First-principles data

A complex of Mg at the Ga position and Zn at the Ga position in GaN (charge 0, spin 1, about Cs symmetry, nucleus: Ga with 4 N at 1.93 to 1.95 Å, 3.76 Å from the atom with the most spin, mean of 2 alike) was studied in HSE06 hybrid DFT (remark: probably depends on the cell's size; the isotropic part lacks core polarization), where its isotropic ⁶⁹Ga hyperfine coupling a equals -28.6 MHz and its axial ⁶⁹Ga hyperfine coupling b (A∥ = a + 2b) equals 0.91 MHz.
Within HSE06 hybrid DFT, O-site N near the a-HfO2/a-SiO2 interface (0.7 Å into the amorphous HfO2 from interface 1, at a site bonded to 1 Hf + 1 Si, Fermi level at the VBM of amorphous HfO2, against N2 molecules and O2 molecules) (remark: one site in one model; not checked against measurements) is found to have a formation energy (charge +1) of 3.78 eV, a formation energy (charge 0) of 5.46 eV and a formation energy (charge -1) of 7.04 eV.